crystal & space group & system & functional & E$_{vac}$ − E$_{VBM}$ [eV] \\
\hline
Cs2AgAuCl6 & I4/mmm & (100) surface, 10.8 Å film & DFT-r2SCAN & 6.39 \\
BeGeSb$_2$ & I$\bar{4}$2d, tetragonal & (110) facet, 10.3 Å film & HISS & 5.19 \\